First-principles data

* AgInGeTeS3 (space group P1): LC-ωPBE theoretical energy band gap 7.01 eV
* HgBiP (space group P3m1, No. 156): DFT (r2SCAN) formation enthalpy 0.15 eV per atom
* BeZnTe2 (space group I-42d, No. 122): WC (remark: doubtful: it includes the strain energy of another functional's geometry) energy difference ΔE with respect to the P-4m2 phase -12.08 meV atom⁻¹
* KRbCdZn2Se4 (space group Cm, No. 8): DFT (r2SCAN) cell volume per atom 26.8 Å³ per atom
* AgCd2GaTe4 (space group I-42m, No. 121), biaxially strained by -0.5% in the (001) plane: DFT (PBEsol) lowest ω_opt(Γ) (< 0 if imaginary) 32.16 1/cm
* TlBiF6 (space group R-3m, No. 166): LAK theoretical energy band gap 2.40 eV
* Sr2HfPtO6 (space group C2/m, No. 12), biaxially strained by +3% in the (001) plane: WC theoretical energy band gap 1.63 eV
* Al3B2As5 (space group R3m, No. 160), biaxially strained by +1.2% in the (10-10) plane: DFT (r2SCAN) ΔE vs. the undeformed cell 3.467 meV atom⁻¹, average in-plane stress (tensile positive) 2.370 GPa
* MoTe3S8 (space group R-3m, No. 166): rev-vdW-DF2 (remark: doubtful: it includes the strain energy of another functional's geometry) energy relative to the composition-weighted average of TeS2 and MoS2 in their R-3m forms 53.29 meV atom⁻¹
* Rb2PoCl6 (space group Fm-3m): DFT (PBEsol) cell volume per atom 30.4 Å³ per atom
* RuNiGaSi (space group Pmmm): PET-OMat-S (machine-learned potential) cell volume per atom 12.7 Å³ per atom
* InNbO4 (space group Cmcm): DFT (PBEsol) formation enthalpy -2.22 eV per atom
* Ba3Ti2SnO9 (space group P-3m1, No. 164): rigid-ion Morse (force field) lowest ω_opt(Γ) (< 0 if imaginary) 116.6 1/cm
* LuMoN3 (space group Cmcm, No. 63): DFT (PBEsol) average electron effective mass 0.71 mₑ
* CoNi2 (space group Fmmm, No. 69): PET-OMat-S (machine-learned potential) cell volume per atom 10.8 Å³ per atom
* Pb4Se2STe (space group Cm, No. 8), uniaxial strain ε = +2% along [001]: HISS+SOC cell volume per atom 30.1 Å³ per atom
* Re3Ga (space group Fm-3m): DFT (r2SCAN) (remark: without LO-TO splitting) highest-frequency Γ mode without LO–TO splitting 203 1/cm
* Cs2TlInCl4 (space group P2/m, No. 10), lattice parameters set to Cs2TlInBr4 values: DD-r2SCANH theoretical direct gap Eg,dir 5.684 eV
* SrPd2GaP (space group I4mm, No. 107): r2SCAN-L cell volume per atom 19.0 Å³ per atom
* InSbO3 (space group R3m, No. 160), pressurized to 1.5 GPa: hybrid DFT (HSE06) theoretical energy band gap 4.41 eV
* NaIBr6 (space group R-3, No. 148): hybrid DFT (HSE06) average electron effective mass 3.02 mₑ
* Cu2InGaSe2Te2 (space group C2, No. 5), biaxially strained by -3% in the (001) plane: PET-OMAD-S (machine-learned potential) (remark: without LO-TO splitting) highest-frequency Γ mode without LO–TO splitting 230 1/cm
* Ag2CuIn (space group Imm2, No. 44): DFT (PBEsol) formation enthalpy 0.01 eV per atom
* K2MgSnS4 (space group I-42m): DD-PBE0 theoretical direct gap Eg,dir 4.284 eV